Computed values

PET-MAD-S 1.6 (machine-learned potential) run on rock-salt caesium fluoride (Fm-3m, cubic), +0.75% biaxial strain in the (001) plane finished: energy relative to the unstrained structure = 0.533 meV per atom, mean in-plane stress (negative in compression) = 0.402 GPa
MACE-MPA-0 (machine-learned potential) run on Na2TlNbO4 (I-42m, tetragonal), -1% biaxial strain in the (001) plane (remark: doubtful: it relaxed to a cell whose proportions differ from the given one's by over 8%) finished: energy relative to the unstrained structure = 0.093 meV per atom, mean in-plane stress (negative in compression) = -0.091 GPa
PBEsol+D3 run on B2NP (Pmn2_1, orthorhombic), -2.25% uniaxial strain along [010] finished: energy relative to the unstrained structure = 7.886 meV per atom, uniaxial tensile stress (negative in compression) = -13.20 GPa
r2SCAN+D3(BJ) run on foordite (tin niobate), -3.6% uniaxial strain along [100] finished: energy relative to the unstrained structure = 7.825 meV per atom, uniaxial tensile stress (negative in compression) = -5.362 GPa
rVV10 run on ZrP2O6F2 (P-3m1), +3% biaxial strain in the (0001) plane finished: energy relative to the unstrained structure = 13.56 meV per atom, mean in-plane stress (negative in compression) = 5.393 GPa
r2SCAN run on TeO2 (tellurium(IV) oxide) (Fdd2, orthorhombic), +3% shear strain between [100] and [010] finished: energy relative to the unstrained structure = 4.907 meV per atom, shearing stress = 3.311 GPa
PBEsol run on fluorite-type SrCl2 (Fm-3m), -1.5% biaxial strain in the (001) plane finished: energy relative to the unstrained structure = 3.581 meV per atom, mean in-plane stress (negative in compression) = -1.286 GPa
r2SCAN run on CuGa2AsS2 (I-4m2, tetragonal), +2% uniaxial strain along [100], other dimensions held finished: energy relative to the unstrained structure = 3.458 meV per atom, uniaxial tensile stress (negative in compression) = 2.775 GPa
PBEsol+D3(BJ) run on Sb2Se2Te (R-3m, rhombohedral), +4.5% shear strain between [11-20] and [0001] finished: energy relative to the unstrained structure = 8.217 meV per atom, shearing stress = 2.155 GPa
LDA run on InAlP2 (R3m, rhombohedral), +2% biaxial strain in the (11-20) plane finished: energy relative to the unstrained structure = 8.679 meV per atom, mean in-plane stress (negative in compression) = 3.057 GPa
SevenNet-l3i5 (machine-learned potential) run on NbCr2C2 (R-3m, rhombohedral), +1.5% uniaxial strain along [1-100], other dimensions held finished: energy relative to the unstrained structure = 2.576 meV per atom, uniaxial tensile stress (negative in compression) = 5.113 GPa
PET-MAD-S 1.6 (machine-learned potential) run on CaZn2P2 (P-3m1, trigonal), +3% uniaxial strain along [11-20] finished: energy relative to the unstrained structure = 6.538 meV per atom, uniaxial tensile stress (negative in compression) = 3.615 GPa
PET-MAD-S 1.6 (machine-learned potential) run on ZrAl3-type Pd3In, +2% biaxial strain in the (100) plane finished: energy relative to the unstrained structure = 5.814 meV per atom, mean in-plane stress (negative in compression) = 2.710 GPa
r2SCAN run on NaAgF6 (R-3, rhombohedral), -1% uniaxial strain along [1-100] finished: energy relative to the unstrained structure = 0.067 meV per atom, uniaxial tensile stress (negative in compression) = -0.143 GPa
PBEsol run on SnSi2 (I-4m2, tetragonal), -1% biaxial strain in the (001) plane finished: energy relative to the unstrained structure = 1.988 meV per atom, mean in-plane stress (negative in compression) = -1.240 GPa
WC run on hexagonal diamond elemental silicon, +1.5% biaxial strain in the (10-10) plane finished: energy relative to the unstrained structure = 5.863 meV per atom, mean in-plane stress (negative in compression) = 3.069 GPa
LDA run on NaGaO2 (I-42d), -3% biaxial strain in the (100) plane finished: energy relative to the unstrained structure = 10.53 meV per atom, mean in-plane stress (negative in compression) = -4.483 GPa
PET-MAD-S 1.6 (machine-learned potential) run on TiWCu (P4/nmm, tetragonal), +3.6% biaxial strain in the (110) plane, other dimensions held finished: energy relative to the unstrained structure = 43.36 meV per atom, mean in-plane stress (negative in compression) = 12.28 GPa
BLYP run on MgZnO2 (P-4m2, tetragonal), +2% uniaxial strain along [001] finished: energy relative to the unstrained structure = 1.172 meV per atom, uniaxial tensile stress (negative in compression) = 1.465 GPa
HSE06 run on L10 AuCu (P4/mmm, tetragonal), -1.6% uniaxial strain along [001] (remark: doubtful: the k-mesh, or the interpolation on it, may be too coarse) finished: energy relative to the unstrained structure = 1.538 meV per atom, uniaxial tensile stress (negative in compression) = -1.239 GPa
r2SCAN run on GaAl3N4 (P3m1), +1.5% uniaxial strain along [0001] finished: energy relative to the unstrained structure = 2.657 meV per atom, uniaxial tensile stress (negative in compression) = 5.418 GPa
MACE-MPA-0 (machine-learned potential) run on cubic aluminium nitride (F-43m, cubic), +3.38% shear strain between [110] and [001] finished: energy relative to the unstrained structure = 6.318 meV per atom, shearing stress = 5.632 GPa
r2SCAN+rVV10 run on β-Ga2Se3 (Cc), +1.6% biaxial strain in the (001) plane, other dimensions held finished: energy relative to the unstrained structure = 3.512 meV per atom, mean in-plane stress (negative in compression) = 1.361 GPa
PET-OMat-S (machine-learned potential) run on Hf2WPd (P4/mmm), +4.5% uniaxial strain along [110], other dimensions held finished: energy relative to the unstrained structure = 25.71 meV per atom, uniaxial tensile stress (negative in compression) = 9.563 GPa
SevenNet-l3i5 (machine-learned potential) run on TaCoGe (P4/nmm, tetragonal), +1.5% uniaxial strain along [001], other dimensions held finished: energy relative to the unstrained structure = 3.098 meV per atom, uniaxial tensile stress (negative in compression) = 4.556 GPa
PET-OMat-S+D3(BJ) (machine-learned potential) run on In2Al2P3As (R3m), +2% uniaxial strain along [0001], other dimensions held finished: energy relative to the unstrained structure = 3.835 meV per atom, uniaxial tensile stress (negative in compression) = 2.650 GPa
vdW-DF2 run on AcSBr (P4/nmm, tetragonal), -2.4% uniaxial strain along [001] finished: energy relative to the unstrained structure = 4.527 meV per atom, uniaxial tensile stress (negative in compression) = -1.710 GPa
rigid-ion Morse (force field) run on Li2O (P42/mnm), +3% biaxial strain in the (001) plane finished: energy relative to the unstrained structure = 5.999 meV per atom, mean in-plane stress (negative in compression) = 3.180 GPa
r2SCAN run on brookite TiO2 (Pbca), +1.6% uniaxial strain along [001], other dimensions held finished: energy relative to the unstrained structure = 2.620 meV per atom, uniaxial tensile stress (negative in compression) = 4.837 GPa
PBEsol+SOC run on HfSiO4 (I41/amd), +1.5% uniaxial strain along [001] finished: energy relative to the unstrained structure = 2.834 meV per atom, uniaxial tensile stress (negative in compression) = 5.552 GPa
r2SCAN+SOC run on LiIrTe2 (P-3m1), +2.25% shear strain between [11-20] and [1-100] finished: energy relative to the unstrained structure = 1.845 meV per atom, shearing stress = 1.188 GPa
PBEsol run on PbTe (lead monotelluride) (P6_3/mmc, hexagonal), +2.4% biaxial strain in the (11-20) plane, other dimensions held finished: energy relative to the unstrained structure = 12.29 meV per atom, mean in-plane stress (negative in compression) = 2.284 GPa